{"formula": "an isolated pair of neutral He and Al atoms", "case": "lowest electronic state found, relative to the separate atoms", "xc": "scalar-relativistic CCSD(T)", "remark": "not checked against measurements", "pair interaction energy at an interatomic distance of 1.2 Å [eV]": 4.508, "pair interaction energy at an interatomic distance of 1.3 Å [eV]": 3.164, "pair interaction energy at an interatomic distance of 1.4 Å [eV]": 2.301, "pair interaction energy at an interatomic distance of 1.5 Å [eV]": 1.726, "pair interaction energy at an interatomic distance of 1.6 Å [eV]": 1.324, "pair interaction energy at an interatomic distance of 1.8 Å [eV]": 0.805}
{"formula": "ClF3 on the bare (101) surface of anatase TiO2", "case": "undissociated, 0.86 molecules/nm²", "xc": "r2SCAN+rVV10", "remark": "at best metastable, as a reacted form is lower in r2SCAN+rVV10", "surface distortion energy [eV]": 0.41, "E(adsorbate in adsorbed geometry) − E(relaxed free adsorbate) [eV]": 0.48, "interaction energy between the deformed adsorbate and the deformed surface [eV]": -2.10, "ΔE_c,nl on adsorption (nonlocal dispersion term) [eV]": -0.27, "change in zero-point energy upon adsorption [eV]": 0.03, "highest normal-mode wavenumber of the adsorbate in the harmonic approximation [1/cm]": 639}
{"formula": "pair of neutral Ba and Tl atoms in vacuum", "case": "lowest-lying state found, classical elastic scattering, repulsive part of the interaction, Tl initially at rest, vs. Ba lab kinetic energy", "xc": "scalar-relativistic r2SCAN", "remark": "not checked against measurements", "stopping cross section due to elastic nuclear collisions at 167 eV [eV Å²]": 507, "stopping cross section due to elastic nuclear collisions at 502 eV [eV Å²]": 976, "stopping cross section due to elastic nuclear collisions at 1672 eV [eV Å²]": 1890, "stopping cross section due to elastic nuclear collisions at 5016 eV [eV Å²]": 3170}
{"formula": "InGaZnO4 (amorphous)", "case": "In atom (bonded to 6 O; 3.94 Å from the defect) at interstitial H (charge -1; as H on metal; nearest metals Zn at 1.6 Å, Zn at 1.8 Å, In at 2.7 Å, In at 2.7 Å and Zn at 3.2 Å)", "xc": "LAK on r2SCAN geometries", "remark": "such values missed their lab check, which had only other elements; a learned potential made the glass; usually not the lowest form at this charge; includes a lasting rearrangement of the glass", "¹¹⁵In quadrupole coupling C_Q (eQV_zz/h) [MHz]": -113}
{"formula": "H2 adsorbed on Al-terminated RuAl(100) precovered with 14.9 F per nm²", "case": "1.07 nm² cell", "xc": "RPBE//rev-vdW-DF2", "remark": "the same calculation in rev-vdW-DF2 missed its lab check on clean surfaces; the surface itself rearranges", "adsorption energy (negative values indicate binding) [eV]": 0.00, "coverage-induced change in adsorption energy from the clean surface (positive if weaker) [eV]": -0.01}
{"formula": "(111)-cut slab of r-phase (R3) HfO2 with 5 cationic layers and vacuum on both sides", "case": "indexed on a 5.1 × 5.1 × 5.1 Å cell, with 2 H2O taken up on each face per 44 Å² cell, faces named by its polarization as cut", "xc": "one-shot HSE06 on r2SCAN+rVV10 orbitals and geometries", "remark": "not checked against measurements; the film left that phase as it relaxed, and what it became depends on the search", "slab energy in excess of the bulk crystal and free H2O at 0 K, divided by the total area of both surfaces [J m⁻²]": -0.065, "relative energy ΔE taking the bulk m-phase (P21/c) and isolated H2O at 0 K as zero [meV per cation]": 193.1}
{"formula": "adsorbate-free Cu2O(111)", "case": "ordered monolayer of the carboxylic acid C7H5F9O2 (R-COOH → RCOO* + H*, R = 1H,1H,2H,2H-perfluorohexyl, H* on a surface anion), molecules packed at 2.15 per nm², 2 to a cell", "xc": "BEEF-vdW on rev-vdW-DF2 geometries", "remark": "not checked against measurements; a non-stoichiometric surface may be more stable; protons moved, so the layer isn't quite the equation's product; includes a rearrangement of the surface", "grafting energy per molecule from the vapour onto the ungrafted surface (favourable when negative) [eV]": -1.79}
{"formula": "gaseous MoCpI(CO)2", "xc": "ωB97M-V//ωB97X-D3(BJ)", "ΔE_ST (triplet minus singlet) [kJ mol⁻¹]": 4.1}
{"formula": "Ti(C2H4)Br3 on Al-terminated γ-TiAl(110)", "xc": "RPBE//rev-vdW-DF2", "remark": "the same calculation in rev-vdW-DF2 missed its lab check", "formation energy referenced to solid Ti and gas-phase HBr, CH4 and H2 [eV]": -2.26}
{"formula": "V_O at the 180° domain wall parallel to (100) in the polar orthorhombic Pca2₁ phase of ZrO2", "case": "with the tetragonal pattern reversed and the polar layers in register, charge +2, defect at (0.25, 0.75, 0.25) of the non-polar parent's cell, 3-fold O site, one defect per 51 Å² of wall", "xc": "HSE06 on r2SCAN+rVV10 geometries", "remark": "not checked against measurements; the wall slides freely from some places; the wall is held partway through a step, so it depends on the defects' spacing; uncorrected for its images' field, which can attract the wall", "domain-wall binding energy of the defect (positive = bound) [eV]": 1.183}
{"formula": "wurtzite Al0.86Sc0.14N(0001) capacitor with short-circuited Cu(111) electrodes", "case": "8-cation-layer monodomain film, zigzag-chain ordering of the minority cation, abrupt interfaces, face-centered cubic copper strained to match", "xc": "r2SCAN+rVV10", "remark": "not checked against measurements", "out-of-plane electric field E_z inside the film (negative if antiparallel to P) [MV/cm]": -0.6}
{"formula": "the gas-phase dissociative ionization e⁻ + SnH2(NMe2)2 → SnH2(NMe2)⁺ + NMe2 + 2 e⁻", "xc": "B2GP-PLYP-D3(BJ)//ωB97X-D3(BJ)", "remark": "not checked against measurements", "thermochemical threshold at 0 K [eV]": 9.04}
{"formula": "the gas-phase dissociative ionization e⁻ + TaF5(NHMe2) → TaF5 + HNMe2⁺ + 2 e⁻", "xc": "PBE0-D3(BJ)//ωB97X-D3(BJ)", "remark": "not checked against measurements", "thermochemical threshold at 0 K [eV]": 9.48}
{"formula": "HfZrO4", "sg": "Pc", "case": "Al on Zr's site, polar orthorhombic phase, Hf and Zr in alternate (001) planes, charge 0, spin 1/2, about C1 symmetry, nucleus: Zr with 7 O at 2.03 to 2.31 Å, 4.79 Å from the atom with the most spin", "xc": "PBEsol on HSE06 geometries", "remark": "a lower, rearranged state exists; the isotropic part lacks core polarization", "axial hyperfine parameter b of ⁹¹Zr (defined by A∥ = a + 2b) [MHz]": -0.99}
{"formula": "amorphous SiO2 with a surface OH density of 4.1 nm⁻²", "case": "band of the antisymmetric C-H stretch of CH2 bonded to C and N (2 modes per cell) at the reacting site after the step O-H* + Hf(NEtMe)4 → O-Hf(NEtMe)3* + HNEtMe, simulation cell of 1.5 nm²", "xc": "r2SCAN+rVV10", "remark": "such values missed their lab check in r2SCAN+rVV10; one small patch, and a learned potential made the glass; the product may have lower forms", "lowest harmonic normal-mode frequency within the band [1/cm]": 2961, "ω_harm (highest mode of the band) [1/cm]": 2966}
{"formula": "amorphous Ta2O5 with 4.7 OH per nm²", "case": "reaction O-H* + Hf(NMe2)4 → O-Hf(NMe2)3* + HNMe2 (Hf(NMe2)4 = tetrakis(dimethylamido)hafnium) at a full inhibitor layer of acetylacetone (enol) (bound by Hacac + OH* → C5H7O2* + H2O; 3.1 per nm²), 1.27 nm² cell", "xc": "rev-vdW-DF2//r2SCAN+rVV10", "remark": "not checked against measurements; from a constrained structure, not a true saddle; one patch of a glass that a learned potential made; the slab has a lower form", "TS energy relative to separated reactants [eV]": -0.20, "E_a from the adsorbed state [eV]": 0.55}